Simulation summary

At the ωB97M-V without VV10//ωB97X-D3(BJ) level, gaseous Ta(SH)4 (name: tetrakis(sulfanyl)tantalum) shows a dipole moment of 1.27 D.